DFT results

| Compound | System | Theory | Atomic volume [A^3/atom] |
|---|---|---|---|
| O1-nickel dioxide | ε_[1-100] = +1.6%, uniaxial | r²SCAN+D3(BJ) | 9.8 |